Computed values

We ran r²SCAN+rVV10 shifted to the HSE06 gap on HgOsCl6 [C2/c] and found that its real part of the refractive index for E ∥ b at 589 nm is 2.14, its refractive index at 589 nm in a direction 18° from the a axis is 2.37 and its n (λ = 589 nm, E at 38° to c) is 2.57.
We ran r²SCAN+U shifted to the HSE06 gap on K3Ra2UO6 [C2/m] and found that its principal refractive index at 589 nm (axis nearly normal to the ab plane) is 1.83, its refractive index at 589 nm in a direction 4° from the a axis is 1.89 and its real part of the refractive index for E ∥ b at 589 nm is 1.89.
When hexagonal CeYH2Cl4 [P-6m2] is calculated with r²SCAN+rVV10 shifted to the HSE06 gap, the ordinary refractive index at 589 nm is 1.87 and the refractive index n_c at 589 nm is 1.75.
We ran r²SCAN+rVV10 shifted to the HSE06 gap on trigonal Mo2TeSe3 [P3m1] and found that its ordinary refractive index at 589 nm is 4.87 and its refractive index n_c at 589 nm is 3.69.
We ran r²SCAN+rVV10 shifted to the HSE06 gap on triclinic Ag2InAsSe4 [P1] and found that its refractive index at 589 nm in a direction 15° from the a axis is 3.84, its RI at 589 nm (vibration direction 31° from b) is 4.62 and its n (λ = 589 nm, E at 37° to c) is 4.69.
When trigonal BaGeTeO6 [P-31c] is calculated with r²SCAN shifted to the HSE06 gap, the ordinary refractive index at 589 nm is 1.82 and the refractive index n_c at 589 nm is 1.79.
When triclinic C13H12Cl2N4OPb [P-1] is calculated with r²SCAN+rVV10 shifted to the HSE06 gap, the RI at 589 nm (vibration direction 42° from b) is 1.69, the refractive index at 589 nm in a direction 20° from the a axis is 2.00 and the n (λ = 589 nm, E at 36° to c) is 2.23.
When tetragonal Sr2ThF8 [I4/mmm] is calculated with r²SCAN shifted to the HSE06 gap, the ordinary refractive index at 589 nm is 1.46 and the refractive index n_c at 589 nm is 1.47.
We ran r²SCAN shifted to the HSE06 gap on Zn4O3S [I-42m] and found that its ordinary refractive index at 589 nm is 2.23 and its refractive index n_c at 589 nm is 2.28.
When monoclinic PbTaF7 [P21/m] is calculated with r²SCAN shifted to the HSE06 gap, the real part of the refractive index for E ∥ b at 589 nm is 1.70, the refractive index at 589 nm in a direction 9° from the a axis is 1.70 and the principal refractive index at 589 nm (axis nearly normal to the ab plane) is 1.71.
We ran r²SCAN shifted to the HSE06 gap + SOC on PbSnBr4 [P2/m] and found that its refractive index along the a axis at 589 nm is 2.38, its real part of the refractive index for E ∥ b at 589 nm is 2.49 and its refractive index n_c at 589 nm is 2.49.
When triclinic K4InO3 [P-1] is calculated with r²SCAN shifted to the HSE06 gap, the RI at 589 nm (vibration direction 12° from b) is 1.88, the refractive index at 589 nm in a direction 42° from the a axis is 1.89 and the n (λ = 589 nm, E at 27° to c) is 2.06.
We ran r²SCAN+U shifted to the HSE06 gap on monoclinic Li2MnSiO4(CO3) [P21/m] and found that its refractive index at 589 nm in a direction 16° from the a axis is 1.85, its real part of the refractive index for E ∥ b at 589 nm is 1.86 and its n (λ = 589 nm, E at 12° to c) is 2.03.
When orthorhombic Sn4OS3 [Pmn21] is calculated with r²SCAN+rVV10 shifted to the HSE06 gap, the refractive index along the a axis at 589 nm is 4.33, the real part of the refractive index for E ∥ b at 589 nm is 3.90 and the refractive index n_c at 589 nm is 3.69.
We ran r²SCAN+rVV10 shifted to the HSE06 gap on monoclinic C9H12BNO4 [P21] and found that its real part of the refractive index for E ∥ b at 589 nm is 1.65, its refractive index (589 nm, nearly ⊥ bc plane) is 1.81 and its n (λ = 589 nm, E at 9° to c) is 1.91.
We ran r²SCAN shifted to the HSE06 gap on monoclinic Ac(CN2)I [P21/m] and found that its real part of the refractive index for E ∥ b at 589 nm is 2.06, its principal refractive index at 589 nm (axis nearly normal to the ab plane) is 2.16 and its refractive index at 589 nm in a direction 9° from the a axis is 2.55.
When triclinic Bi2MnCrO6 [P1] is calculated with r²SCAN+U shifted to the HSE06 gap, the principal refractive index at 589 nm (axis nearly normal to the ab plane) is 2.44, the refractive index at 589 nm in a direction 13° from the a axis is 2.73 and the RI at 589 nm (vibration direction 15° from b) is 2.73.
When monoclinic Rb4CuAgP2 [C2/m] is calculated with r²SCAN+rVV10 shifted to the HSE06 gap, the real part of the refractive index for E ∥ b at 589 nm is 2.46, the refractive index (589 nm, nearly ⊥ bc plane) is 2.95 and the n (λ = 589 nm, E at 3° to c) is 3.17.
When triclinic C7H10Al3FNO12P3 [P-1] is calculated with r²SCAN+rVV10 shifted to the HSE06 gap, the n (λ = 589 nm, E at 51° to c) is 1.52, the refractive index at 589 nm in a direction 45° from the a axis is 1.63 and the n (λ = 589 nm, E at 41° to c) is 1.64.
When orthorhombic Ag2SnSiTe4 [Fmm2] is calculated with r²SCAN+rVV10 shifted to the HSE06 gap, the refractive index along the a axis at 589 nm is 3.36, the real part of the refractive index for E ∥ b at 589 nm is 2.44 and the refractive index n_c at 589 nm is 3.60.
We ran r²SCAN+rVV10 shifted to the HSE06 gap on monoclinic C4H6N4 [C2/c] and found that its refractive index at 589 nm in a direction 14° from the a axis is 1.55, its real part of the refractive index for E ∥ b at 589 nm is 1.95 and its n (λ = 589 nm, E at 28° to c) is 2.15.
When hexagonal CrVS4 [P-6m2] is calculated with r²SCAN+rVV10 shifted to the HSE06 gap, the ordinary refractive index at 589 nm is 4.06 and the refractive index n_c at 589 nm is 3.31.
We ran r²SCAN+rVV10 shifted to the HSE06 gap on monoclinic C4H10O3S [P21/c] and found that its real part of the refractive index for E ∥ b at 589 nm is 1.60, its refractive index at 589 nm in a direction 17° from the a axis is 1.66 and its n (λ = 589 nm, E at 51° to c) is 1.66.
We ran r²SCAN shifted to the HSE06 gap on monoclinic Sr2La6Cu3IrO16 [C2/m] and found that its index of refraction for 589 nm light polarized perpendicular to the bc-plane is 2.23, its refractive index n_c at 589 nm is 2.89 and its real part of the refractive index for E ∥ b at 589 nm is 2.93.
When monoclinic Rb2KRuO4 [C2] is calculated with r²SCAN shifted to the HSE06 gap, the real part of the refractive index for E ∥ b at 589 nm is 1.86, the refractive index at 589 nm in a direction 7° from the a axis is 1.99 and the principal refractive index at 589 nm (axis nearly normal to the ab plane) is 2.03.
We ran r²SCAN+U shifted to the HSE06 gap on trigonal SrCaVF6 [P-31c] and found that its ordinary refractive index at 589 nm is 1.47 and its refractive index n_c at 589 nm is 1.45.
We ran r²SCAN+rVV10 shifted to the HSE06 gap on Ca3Ag2Br8 [C2/m] and found that its index of refraction for 589 nm light polarized perpendicular to the bc-plane is 1.86, its refractive index n_c at 589 nm is 1.90 and its real part of the refractive index for E ∥ b at 589 nm is 1.91.
When monoclinic LiFe2Br6 [C2/c] is calculated with r²SCAN+U+rVV10 shifted to the HSE06 gap, the real part of the refractive index for E ∥ b at 589 nm is 0.09, the principal refractive index at 589 nm (axis nearly normal to the ab plane) is 0.07 and the refractive index at 589 nm in a direction 7° from the a axis is 1.96.
When rhombohedral BaNiMo2O8 [R-3] is calculated with r²SCAN+U shifted to the HSE06 gap, the ordinary refractive index at 589 nm is 2.13 and the refractive index n_c at 589 nm is 2.06.
When orthorhombic potassium metasilicate [Cmce] is calculated with r²SCAN shifted to the HSE06 gap, the refractive index along the a axis at 589 nm is 1.57, the real part of the refractive index for E ∥ b at 589 nm is 1.58 and the refractive index n_c at 589 nm is 1.57. In experiments on K2SiO3 (phase not stated), the refractive index is 1.528 (at 589 nm, greatest principal value, 298 K) and the refractive index is 1.52 (at 589 nm, least principal value, 298 K).
We ran r²SCAN+U shifted to the HSE06 gap on tetragonal Cs2MnF5 [P4/mmm] and found that its ordinary refractive index at 589 nm is 1.50 and its refractive index n_c at 589 nm is 1.46.
We ran r²SCAN shifted to the HSE06 gap on CsPbGaF6 [P312] and found that its ordinary refractive index at 589 nm is 1.52 and its refractive index n_c at 589 nm is 1.50.